Crystal, Case, Method, Remark, Result
clean (111) surface of aluminum, "surface Al atom (bonded to 8 Al, and to F of the adsorbate; 0.4 Å above the adsorbate-free surface's top heavy atom) beside reacted NF3 (split into N (on Al) and 3 × F (on Al)), surface concentration Γ = 0.91 nm⁻²", RPBE ΔSCF on r2SCAN+rVV10 geometries, "its lab check passed, but had no case like this; other products may be lower", "core-level Al 2p3/2 binding energy (from the Fermi level, calibrated to one measured line) 73.19 eV; core-level Al 2p3/2 binding-energy shift (relative to the substrate's own line) 0.55 eV"
AlN(0001) slab with three F adatoms per four first-layer Al atoms, "surface Al atom (bonded to 3 N, and to Cl of the adsorbate; 1.7 Å below the adsorbate-free surface's top heavy atom; one of 2 alike) beside intact adsorbed AlCl3, surface concentration Γ = 1.00 nm⁻²", r2SCAN ΔSCF on r2SCAN+rVV10 geometries, "its lab check passed, but had no case like this; the slab has an unscreened polarization field; partly dissociated, with a bond stretched by over 18%; the slab's own field lowers the top's lines by roughly 0.55 eV against the substrate's; its calibration, in a metal, may not carry over; at best metastable, as a reacted form is lower; a bond of the surface opens", "core-level Al 2p3/2 binding energy (from the vacuum level of the adsorbate-free surface, calibrated to one measured line) 80.21 eV"
bare amorphous Al2O3, "surface Al atom (bonded to 3 O, and to N of the adsorbate; 0.1 Å below the adsorbate-free surface's top heavy atom) beside intact adsorbed SiMe3(NMe2), coverage 0.90 per nm²", r2SCAN ΔSCF on r2SCAN+rVV10 geometries, "its lab check passed, but had no case like this; one small patch, and a learned potential made the glass; its calibration, in a metal, may not carry over; at best metastable, as a reacted form is lower", "core-level Al 2p3/2 binding energy (from the vacuum level of the adsorbate-free surface, calibrated to one measured line) 79.01 eV"